* tetragonal titanium aluminide (space group P4/mmm), free-standing [100] nanowire (d = 1.28 nm), indices of the four-atom cell, 32 atoms per repeat, Al16Ti16: PBEsol on rescaled r²SCAN geometries (remark: not checked against measurements) energy per atom relative to the bulk crystal at 0 K 0.708 eV per atom, excess energy per unit nominal surface area at 0 K 2.29 J/m^2
* tetragonal HfAl3 (space group I4/mmm), free-standing [110] nanowire (d = 0.48 nm), D022, Al4Hf2 per repeat unit, i.e. 6 atoms: RPBE on rescaled r²SCAN geometries (remark: not checked against measurements; partly reconstructed from the ideal cut) energy ΔE above the bulk crystal at T = 0 K with Hf metal as the reservoir for atoms in excess of stoichiometry 1.493 eV per atom, surface energy per nominal area at 0 K (excess atoms referenced to Hf metal) 1.66 J/m^2
* hexagonal tantalum disilicide (space group P6_222), free-standing [0001] nanowire (d = 0.65 nm), modeled as a periodic Ta5Si10 cell of 15 atoms: PBEsol on rescaled r²SCAN geometries (remark: not checked against measurements; partly reconstructed from the ideal cut) energy per atom relative to the bulk crystal at 0 K 1.206 eV per atom, excess energy per unit nominal surface area at 0 K 2.18 J/m^2
* hexagonal rhenium (space group P6_3/mmc), self-supporting film (orientation (10-10), thickness 0.72 nm), 6-atomic-layer slab, Re-terminated on both sides with an unrelaxed first interlayer spacing of 0.80 Å: RPBE on rescaled r²SCAN geometries (remark: not checked against measurements) energy per atom relative to the bulk crystal at 0 K 0.717 eV per atom, excess energy per unit nominal surface area at 0 K 2.75 J/m^2
* Ni2Si (space group Pnma), free-standing 0.74 nm thick (100) film, 18 atomic layers, both faces Ni-terminated and cut 0.63 Å above the next Ni layer: r2SCAN (remark: not checked against measurements) energy per atom relative to the bulk crystal at 0 K 0.355 eV per atom, excess energy per unit nominal surface area at 0 K 1.98 J/m^2
* cubic cobalt aluminide (space group Pm-3m), free-standing [111] nanowire (d = 1.47 nm), modeled as a periodic Al37Co37 cell of 74 atoms: PBEsol (remark: not checked against measurements) energy per atom relative to the bulk crystal at 0 K 0.516 eV per atom, excess energy per unit nominal surface area at 0 K 2.71 J/m^2
* cubic nickel (space group Fm-3m), self-supporting film (orientation (111), thickness 0.2 nm), thickness of 1 atomic plane: RPBE on rescaled PBEsol geometries (remark: not checked against measurements) energy per atom relative to the bulk crystal at 0 K 1.136 eV per atom, excess energy per unit nominal surface area at 0 K 1.67 J/m^2
* hexagonal titanium (space group P6_3/mmc), free-standing [10-10] nanowire (d = 0.42 nm), 4 atoms per period: PBEsol on rescaled r²SCAN geometries (remark: not checked against measurements) energy per atom relative to the bulk crystal at 0 K 2.465 eV per atom, excess energy per unit nominal surface area at 0 K 2.43 J/m^2
* NbSi2 (space group P6222), free-standing 1.62 nm thick (10-10) film, 23 atomic layers, both faces Si-terminated and cut 0.66 Å above the next Si layer: PBEsol on rescaled r²SCAN geometries (remark: not checked against measurements) excess energy with respect to bulk at 0 K with diamond-cubic silicon as the reference for surplus atoms 0.228 eV per atom, E_excess/A_nominal at 0 K (surplus atoms vs. diamond Si) 2.04 J/m^2
* cubic triniobium aluminide (space group Pm-3n), free-standing [100] nanowire (d = 0.59 nm), modeled as a periodic Al2Nb6 cell of 8 atoms: PBEsol on rescaled r²SCAN geometries (remark: not checked against measurements) energy per atom relative to the bulk crystal at 0 K 1.830 eV per atom, excess energy per unit nominal surface area at 0 K 2.48 J/m^2